Simulation summary

| compound | symmetry | case | functional | remark | result |
|---|---|---|---|---|---|
| Pd₆CoAl₂ | Fmmm, orthorhombic | - | MACE-MPA-0 (machine-learned potential) | not the ground state; without LO-TO splitting | highest zone-center phonon frequency 275 cm⁻¹ |
| MoFe₃ | Pm3̄m, cubic | - | r²SCAN+SOC | doubtful | density of states within about 0.2 eV of the Fermi level 0.604 states/eV per atom; largest spin moment on one atom 1.653 μB; largest orbital moment on one atom, in size 0.040 μB |
| V₃TeSe₅ | Cm, monoclinic | with the lattice vectors of Ta₃TeSe₅ | rVV10 | - | spin polarisation near the Fermi level 61.94 %; largest spin moment on one atom 1.450 μB |
| GeF4 | I-43m | at 3 GPa | mBJ | - | onset of strong absorption (10 per μm) 9.732 eV; reflectance at 589 nm 1.675 %; refractive index at 589 nm 1.297; extinction coefficient at 589 nm 0.000; refractive index at 193 nm 1.343; extinction coefficient at 193 nm 0.000 |
| Mo₄AuGeC₂ | P6̄m2, hexagonal | - | PBEsol+DMFT | - | largest lasting moment of a d shell in the paramagnet 0.103 μB; largest instantaneous moment of a d shell 1.755 μB; mass enhancement of the quasiparticles 1.101 |
| CaPt₂ZnSi | P4/nmm, tetragonal | - | AM05 | - | volume 17.5 Å³ per atom |
| Ta₂Ni₃PdAu₂ | C222, orthorhombic | - | DFT (LDA) | - | calculated band gap 0.00 eV |
| Be2HgZn2Se5 | R3m | - | DFT (r2SCAN) | - | lattice constant a 3.919 Å; lattice constant c 48.99 Å; density 5.689 g/cm³; mean distance to the nearest neighbour 2.353 Å; shortest distance from Hg to its first shell of neighbours 2.599 Å; longest distance from Hg to its first shell of neighbours 2.617 Å |
| Cd₄HgSe₂Te₃ | R3m, rhombohedral | - | Stillinger-Weber (force field) | - | elastic constant C44 19.78 GPa; Poisson's ratio (Hill average) 0.297; longitudinal speed of sound in a polycrystal 3.460 km/s; transverse speed of sound in a polycrystal 1.859 km/s; elastic Debye temperature 195.9 K |
| Fe₃Ir₂Ni₅ | P3m1, trigonal | ε_[0001] = -1.5%, uniaxial | DFT-PBEsol | - | volume 11.5 Å³ per atom |
| MgWN2 | P63/mmc | +2% biaxial strain in the (0001) plane | MN12-L | - | mean electron effective mass 0.45 electron masses |
| Ba2Mg4NiPt | Pm | - | HSEsol | - | calculated band gap 0.00 eV |